InPO₃ in P2₁ by vdW-DF3-opt2 => mean atomic volume 15.8 A^3/atom
Y₄ON₃ in P4/mmm by r2SCAN meta-GGA => surface energy γ of the lowest-energy face in its most stable termination 1.08 J/m^2, work function of the most stable termination of the lowest-energy surface 2.86 eV
sodium nickel oxide Na₃Ni₂O₆ in C2/m by r2SCAN meta-GGA (remark: the magnetic order is undecided) => magnetic moment 0.09 Bohr magnetons per atom
magnesium cadmium beryllium sulfide MgCdBe₂S₄ in P2₁, carriers: electrons by HSE06 with spin-orbit coupling where it matters, over all directions => CBM effective mass 0.37 m0
CrB-type ThRu by r2SCAN meta-GGA => shear modulus G 32 GPa, Young's modulus 89 GPa
TiNbCoNiSi₂ in Pmn2₁ by r2SCAN meta-GGA => mean formation energy of a set of vacancies 2.57 eV
HfFe6Si4P2 in Immm by r2SCAN meta-GGA => magnetic moment 0.00 Bohr magnetons per atom
magnesium scandium hafnium nitride Mg₆ScHf₅N₁₂ in P2/m by DFT-LDA => magnetic moment 0.00 Bohr magnetons per atom
Lu₃Mg₂GaGe₂O₁₂(0 0 1) in P1 by r2SCAN meta-GGA => γ_surf 1.62 J/m^2
SrBON in P21/c by HSE06 hybrid DFT => ΔHf -2.04 eV per atom
Cr₂Ge₃O₁₂ in P2₁/c by r2SCAN+rVV10 => ΔHf -1.72 eV per atom
potassium lithium sulfide KLiS₄ in C2/c by r2SCAN meta-GGA => ΔHf -0.73 eV per atom
Ni₂Ga₃ intermetallic in P3̄m1 by RPBE (remark: −0.31 eV on another face) => RPBE adsorption energy difference ΔE_H − ΔE_OH -0.08 eV
Cs₂NaLi₄SbTe₂ in P4/nmm by HSE06+D3 => calculated minimum direct energy gap 1.79 eV, calculated Eg (with SOC) 1.57 eV, mass density 4.33 g/cm³, decomposition energy (negative if stable) 30 meV atom⁻¹
lead hafnium oxide PbHf₇O₁₆ in P1 by r2SCAN meta-GGA => ΔHf -3.41 eV per atom
YSc2Ga4 in I4/mmm by r2SCAN meta-GGA => magnetic moment 0.00 Bohr magnetons per atom
monoclinic Lu₄Al₂O₉ by HSE06 hybrid DFT => calculated minimum direct energy gap 5.79 eV, calculated Eg (with SOC) 5.76 eV
potassium lead molybdenum sulfide KPb₁₂MoS₁₄ in P1 by r2SCAN+rVV10 => mass density 7.05 g/cm³, decomposition energy (negative if stable) 40 meV atom⁻¹, cohesive energy 3.79 eV per atom
CdZnTe2 in P-4m2, neutral Zn vacancy by r2SCAN+rVV10 => vacancy-induced change in total magnetic moment 0.00 μB
zirconium aluminum carbide Zr₄AlC₂ in Cmcm, neutral carbon-site vacancy (V_C), C-rich growth conditions by r2SCAN meta-GGA => formation energy 2.42 eV
NbNiPd₂ intermetallic in I4/mmm by r2SCAN meta-GGA => B0 221 GPa
sodium iron oxide Na₄Fe₅O₁₀ in P1̄, (1 2̄ 0) slab by r2SCAN+U+rVV10 => γ_surf 0.80 J/m^2
LaYO3 in C2/m by a learned potential, on slabs that it relaxed and DFT didn't => mean surface energy γ of the equilibrium morphology (slabs relaxed by ML force field, not by DFT) 1.06 J/m^2, fractional contribution of the dominant facet family to the Wulff surface area, using MLFF-relaxed rather than DFT-relaxed slabs 26 %, flatness of the Wulff construction from slabs optimized with a machine-learned interatomic potential and not with DFT 1.12, elongation of the equilibrium crystal shape from slabs relaxed with a machine-learned potential rather than DFT 1.09, equilibrium morphology sphericity (slabs optimised by ML potential, not by DFT) 0.91
KCuCO3 in Cmce by r2SCAN meta-GGA => mean atomic volume 13.7 A^3/atom
magnesium hafnium nitride Mg₅Hf₁₃N₁₆ in P2/m, (0 0 1) slab, slab: large by RPBE => *CO adsorption energy ΔE from RPBE -0.41 eV
chalcopyrite-type ZnSiP₂ by r2SCAN+rVV10 => mass density 3.44 g/cm³, decomposition energy (negative if stable) -161 meV atom⁻¹, cohesive energy 3.79 eV per atom; vs experiment: density = 3.35 g/cm³ (298 K, pycnometry)
La₂OsPtAl₂ intermetallic in Pmc2₁, (0 1 1) slab by RPBE => ΔE_ads of undissociated N₂ at the RPBE level -0.73 eV
Ta3Ni11Te2 in I4/mmm by r2SCAN meta-GGA => ΔHf -0.30 eV per atom
Mn₁₇Ge₃As₄ in P4mm by r2SCAN meta-GGA => mean atomic volume 15.6 A^3/atom
cadmium tin fluoride CdSn₂F₉ in P1̄ by HSEsol => calculated E_gap 4.02 eV
Ca₁₂IrPb₄ intermetallic in Im3̄m, (2 1 0) slab by r2SCAN meta-GGA => γ_surf 0.66 J/m^2
BaIr4Sn2Sb10 in C2/m by r2SCAN+rVV10 => B0 109 GPa